Simulation summary

| formula | space group | method | energy relative to the composition-weighted average of Si3N4 and Sn3N4 in their P63/m forms [meV atom⁻¹] |
|---|---|---|---|
| ordered Sn2.5Si0.5N4 | #6 | PBEsol+D3(BJ) | 52.73 |